DFT results

We ran LDA on zinc-blende manganese monotelluride (ε_biax = +1.5% in the (111) plane, all other strains zero) and found that its total magnetic moment per atom is 2.3 μB per atom.
When monoclinic PuAg₂Cl₆ (#12) is calculated with r2SCAN, the total magnetic moment per atom is 0.4 μB per atom.
When hexagonal copper(I) chromite (#194) (ε_biax = +1.5% in the (0001) plane, all other strains zero) is calculated with PBEsol, the total magnetic moment per atom is 0.8 μB per atom.
We ran PBEsol on tetragonal Pd₆MnCr (#123) (in the CrMnNi₆ lattice) and found that its total magnetic moment per atom is 0.7 μB per atom.
We ran LDA on trigonal V₃Ti₃C₄ (#156) and found that its total magnetic moment per atom is 0.1 μB per atom.
We ran PBEsol on Ag4Ni4Bi (I4/mmm) (on the lattice of Ag4Cd4Bi) and found that its total magnetic moment per atom is 0.3 μB per atom.
When tetragonal CuCoTi (#107) (biaxially strained by +2.4% in the (001) plane) is calculated with PBEsol, the total magnetic moment per atom is 0.1 μB per atom.
When orthorhombic PbSnMn (#46) is calculated with v2-sregTM, the total magnetic moment per atom is 0.9 μB per atom.
When rhombohedral Fe₉Y₂La (#166) is calculated with r2SCAN, the total magnetic moment per atom is 1.5 μB per atom.
When trigonal V₂MgSr₃O₉ (#164) is calculated with PBE+U, the total magnetic moment per atom is 0.0 μB per atom.
When rhombohedral GaRuO₃ (#148) (in the RuAlO₃ lattice) is calculated with r2SCAN, the total magnetic moment per atom is 0.2 μB per atom.
When trigonal Gd₂CN₂O₂ (#164) (in the Ho₂CN₂O₂ lattice) is calculated with HSE06, the total magnetic moment per atom is 2.0 μB per atom.
When TiMnO3 (R3c) (-2.4% biaxial strain in the (0001) plane) is calculated with LDA, the total magnetic moment per atom is 0.0 μB per atom.
When cubic Co₄RuMo (#216) is calculated with r2SCAN, the total magnetic moment per atom is 1.3 μB per atom.
We ran optB88-vdW on Ti3Cu (Pm-3m) (on the lattice of Zr3Cu) and found that its total magnetic moment per atom is 0.0 μB per atom.
We ran PBEsol on tetragonal Mn₂Ba₃S₆ (#139) (AFM stacking of FM (100) layers) and found that its total magnetic moment per atom is 0.0 μB per atom.
We ran WC on cubic MnNaRbH₆ (#216) and found that its total magnetic moment per atom is 0.3 μB per atom.
When tetragonal CuCoY₂ (#123) is calculated with r2SCAN (remark: not the ground state), the total magnetic moment per atom is 0.2 μB per atom.
We ran PBEsol on tetragonal CoIrZr₂ (#123) and found that its total magnetic moment per atom is 0.3 μB per atom.
We ran PBEsol on tetragonal Pd₂Rh₂Co (#139) and found that its total magnetic moment per atom is 0.5 μB per atom.
When monoclinic PdCoFe₁₀ (#12) (uniaxial strain ∥ [010]: -2%) is calculated with PBEsol, the total magnetic moment per atom is 2.3 μB per atom.
When orthorhombic uranium diarsenide (#62) (biaxially strained by +2.4% in the (100) plane) is calculated with r2SCAN, the total magnetic moment per atom is 0.7 μB per atom.
When orthorhombic Al₂Co₅Ir (#38) is calculated with PBEsol, the total magnetic moment per atom is 0.9 μB per atom.
When monoclinic CoFe₅MnGe (#10) (P2/m configuration, 29% heteroatomic pairs) is calculated with HSE06, the total magnetic moment per atom is 2.3 μB per atom.
We ran WC on tetragonal Ni₂PtMnN (#123) (spin-parallel state) and found that its total magnetic moment per atom is 0.8 μB per atom.
When cubic iron trihydride (#221) is calculated with PBEsol+SOC, the total magnetic moment per atom is 0.1 μB per atom.
When monoclinic Cd₃MnMg₄S₄Te₄ (#8) (under uniaxial strain of +4.5% in the [010] direction, other dimensions fixed) is calculated with HSE06, the total magnetic moment per atom is 0.3 μB per atom.
We ran HSE06 on tetragonal Al₅CoPt₄ (#123) and found that its total magnetic moment per atom is 0.1 μB per atom.
When monoclinic FeRbSe₂ (#15) is calculated with PBEsol, the total magnetic moment per atom is 0.0 μB per atom.
When tetragonal Ru₂ZrN (#129) is calculated with HSE12s, the total magnetic moment per atom is 0.7 μB per atom.
When cubic Fe₃Mo (#221) is calculated with r²SCAN+SOC (remark: doubtful), the total magnetic moment per atom is 1.0 μB per atom.
When orthorhombic CoMn₂Si₃ (#65) (uniaxial strain ∥ [100]: +1.5%) is calculated with PBEsol, the total magnetic moment per atom is 0.0 μB per atom.